DFT results

Compound & Symmetry & System & Method & Surface formation energy [J/m²] \\
\hline
Ge$_{3}$Th$_{5}$ & P6$_{3}$/mcm, hexagonal & (10$\bar{1}$2) slab & r2SCAN+rVV10 & 1.40 \\